Task: estimate the r²SCAN molecular dynamics result for one impact of a neutral 50 eV Ar atom on F-bearing amorphous Al2O3, rearranged (normal incidence, aimed at a point 0.1 Å from the middle of the widest gap between the top atoms, trajectory passing 0.39 Å from Al 1.4 Å below the top and 1.55 Å from O 0.9 Å below the top, slab at 0 K, depth measured down from the host's highest atom, negative above it) (remark: one trajectory, not a mean; a learned potential made the glass).
Answer: E_kin of the slab at 0.8 fs 0.00 eV, E_kin of the slab at 5 fs 0.00 eV, E_kin of the slab at 9.2 fs 0.00 eV, E_kin of the slab at 13.4 fs 0.09 eV, E_kin of the slab at 18.6 fs 5.87 eV and E_kin of the slab at 19.6 fs 10.80 eV

Task: estimate the r²SCAN molecular dynamics result for one impact of a neutral 25 eV Ar atom on uncovered TiN(100) substrate (0° incidence (along the surface normal), flight line 1.08 Å from N at the top and 1.12 Å from Ti 0.2 Å beneath the top, slab temperature 0 K, depth = distance below the highest host atom, negative if above) (remark: one trajectory, not a mean).
Answer: E_kin of the slab at 1.2 fs 0.00 eV, E_kin of the slab at 7.1 fs 0.00 eV, E_kin of the slab at 13 fs 0.00 eV, E_kin of the slab at 19 fs 0.05 eV, E_kin of the slab at 25.5 fs 1.02 eV and E_kin of the slab at 30.4 fs 4.30 eV

Q: What does r²SCAN molecular dynamics give for one impact of a neutral 25 eV Ar atom on fluorinated monoclinic HfO2(-111) surface with 18.3 F atoms per nm² (55° off-normal incidence, trajectory 1.85 Å from F sitting 1.2 Å above the top and 0.91 Å from F sitting 0.9 Å above the top, 0 K substrate, depths referenced to the uppermost host atom, positive downward, negative above it) (remark: the total energy wasn't well conserved; one trajectory, not a mean)?
A: The E_kin of the slab at 36.8 fs is 0.32 eV, the E_kin of the slab at 42.9 fs is 0.86 eV, the E_kin of the slab at 57.5 fs is 6.02 eV, the E_kin of the slab at 66.9 fs is 6.35 eV, the E_kin of the slab at 80.7 fs is 13.24 eV and the E_kin of the slab at 130.1 fs is 8.09 eV.

Q: What does r²SCAN molecular dynamics give for one impact of a neutral 25 eV F atom on adsorbate-free buckled-dimer Si(100)-p(2×2) surface (normal incidence, aimed 0.1 Å from the topmost Si atom, impact parameters 0.10 Å to top-layer Si and 1.82 Å to Si lying 1.4 Å below the top, slab temperature 0 K, depth measured from the topmost host atom (negative above it)) (remark: the pseudopotentials make the closest collision's repulsion too low; one trajectory, not a mean)?
A: The E_kin of the slab at 0.6 fs is 0.00 eV, the E_kin of the slab at 4.4 fs is 0.00 eV, the E_kin of the slab at 8.2 fs is 0.02 eV, the E_kin of the slab at 11.8 fs is 0.04 eV, the E_kin of the slab at 15.6 fs is 9.74 eV and the E_kin of the slab at 21.2 fs is 26.45 eV.

Task: estimate the r²SCAN molecular dynamics result for one impact of a neutral 50 eV Ar atom on structurally rearranged amorphous Si3N4 surface bearing NH2 and NH groups (incident 75° off normal, on a line 0.93 Å from H 0.8 Å below the top and 1.55 Å from N 1.4 Å below the top, slab at 0 K, depth measured down from the highest host atom, negative above it) (remark: one trajectory, not a mean; a learned potential made the glass).
Answer: E_kin of the slab at 22.6 fs 2.49 eV, E_kin of the slab at 27.2 fs 3.05 eV, E_kin of the slab at 54.4 fs 3.19 eV, E_kin of the slab at 81.6 fs 4.23 eV, E_kin of the slab at 108.7 fs 3.78 eV and E_kin of the slab at 135.8 fs 3.61 eV

Q: What does r²SCAN molecular dynamics give for one impact of a neutral 50 eV Ar atom on Si0.5Ge0.5(100)-(2×1), with one Cl on each dimer atom (incident at 55° from the normal, on a line that passes 1.64 Å from Cl 2.0 Å above the top and 1.44 Å from Cl 1.9 Å above the top, slab at 0 K, depths below the host's highest atom, negative above it) (remark: one trajectory, not a mean)?
A: The E_kin of the slab at 0.8 fs is 0.00 eV, the E_kin of the slab at 5 fs is 0.00 eV, the E_kin of the slab at 9.2 fs is 0.00 eV, the E_kin of the slab at 13.4 fs is 0.05 eV, the E_kin of the slab at 17.8 fs is 0.52 eV and the E_kin of the slab at 22.3 fs is 1.91 eV.

Task: estimate the r²SCAN molecular dynamics result for one impact of a neutral 25 eV Kr atom on bare W(110) (incident along the normal, on a line that passes 0.87 Å from W at the top and 0.84 Å from W 2.1 Å below the top, slab at 0 K, depths below the host's highest atom, negative above it) (remark: one trajectory, not a mean).
Answer: E_kin of the slab at 202.5 fs 5.25 eV and E_kin of the slab at 370.5 fs 3.53 eV

Q: What does r²SCAN molecular dynamics give for one impact of a neutral 50 eV Ar atom on amorphous SiO2 with 2.1 OSiMe3 and 2.1 OH per nm² (incident along the normal, on a line that passes 1.65 Å from H 1.5 Å above the top and 0.92 Å from O 1.2 Å below the top, slab at 0 K, depths below the host's highest atom, negative above it) (remark: the total energy wasn't well conserved; one trajectory, not a mean; a learned potential made the glass)?
A: The E_kin of the slab at 26.2 fs is 1.36 eV, the E_kin of the slab at 29.8 fs is 5.37 eV, the E_kin of the slab at 73.1 fs is 17.79 eV, the E_kin of the slab at 162.6 fs is 20.25 eV, the E_kin of the slab at 278.9 fs is 17.49 eV and the E_kin of the slab at 393.7 fs is 14.91 eV.

Q: What does r²SCAN molecular dynamics give for one impact of a neutral 5 eV F atom on clean amorphous InGaZnO4 surface (along the normal, aimed 0.1 Å from the highest In atom, closest distance of the line 1.69 Å to O at the top and 0.10 Å to In 1.2 Å below the top, with the slab at 0 K, depths taken from the host's highest atom, positive beneath, negative above) (remark: the total energy wasn't well conserved; one trajectory, not a mean; a learned potential made the glass)?
A: The E_kin of the slab at 1.2 fs is 0.00 eV, the E_kin of the slab at 9.8 fs is 0.01 eV, the E_kin of the slab at 18.1 fs is 0.04 eV, the E_kin of the slab at 26.3 fs is 0.25 eV, the E_kin of the slab at 31.4 fs is 1.11 eV and the E_kin of the slab at 42.1 fs is 2.81 eV.

Task: estimate the r²SCAN molecular dynamics result for one impact of a neutral 25 eV Xe atom on bare Cu(111) (incident along the normal, aimed at a point 0.1 Å from the highest Cu atom, on a line that passes 0.10 Å from Cu at the top and 1.36 Å from Cu 2.1 Å below the top, slab at 0 K, depths below the host's highest atom, negative above it) (remark: one trajectory, not a mean).
Answer: E_kin of the slab at 579.8 fs 2.75 eV